DFT (PBEsol) run on rhombohedral Cd6S5Se (space group #160) finished: elastic stiffness coefficient c13 = 42.83 GPa, elastic stiffness coefficient c33 = 93.65 GPa, elastic stiffness coefficient c44 = 14.65 GPa, νH = 0.369, vL (polycrystal) = 4.055 km s⁻¹, transverse sound velocity vt of the polycrystalline aggregate = 1.850 km s⁻¹